DFT results

Task: estimate the LAK on r²SCAN geometries result for a Ga atom (bonded to 4 O at 1.80 to 1.93 Å) in non-crystalline Ga-Zn oxide of metal composition Ga:Zn = 5:1 (quenched sample no. 7, free of defects) (remark: such values missed their lab check; a learned potential made the glass).
Answer: ⁷¹Ga NMR quadrupolar coupling parameter C_Q -19.1 MHz